Simulation summary

Mg₆Rh (Cmcm), compare: elements by DFT (LDA) => calculated E_g (LDA) 0.00 eV
HfMnSb2 (P-3m1), compare: elements by DFT (LDA) => calculated E_g (LDA) 0.00 eV